DFT results

r²SCAN+rVV10 run on bare Cu(111), full inhibitor layer of ethanol (bound by EtOH → C2H5O* + ½ H2), 1.48 nm² cell, 4.7 molecules per nm² finished: mean O–Cu bond distance between adsorbate and surface = 2.03 Å, mean Q_Bader of a molecule's largest adsorbed fragment = -0.62 e, change in surface dipole moment per simulation cell from the uninhibited surface (positive when its positive end faces outward) = 1.42 e Å